r2SCAN+rVV10 gives initially bare monoclinic HfO2(-111), after replacing 5.3 O per nm² by 2 Cl each (1.31 nm² cell) (remark: a rebuilt layer, which a real surface needn't reach) a Q_Bader (mean) of added Cl bound to 2 Hf of -0.65 e and a r(Cl-Hf), average bond length for added Cl atoms bonded to 2 Hf of 2.562 angstrom.